Computed values

Nb2CN (P3m1), (11-20) surface, 6.2 Å film by r2SCAN => vacuum work function 3.7 eV
Ta2Mo (P-3m1), (11-20) surface, 9.1 Å film by r2SCAN => vacuum work function 4.7 eV
tantalum tungsten carbide TaWC₂, thin (112̄0)-oriented layer, thickness ≈ 7 Å, Nb substituted for the outermost Ta by PBEsol => vacuum work function 4.2 eV
monoclinic calcium zinc germanide CaZn₃Ge₂ (C2/m, #12), (100) slab, thickness t = 7.2 Å by r2SCAN (remark: doubtful) => vacuum work function 3.8 eV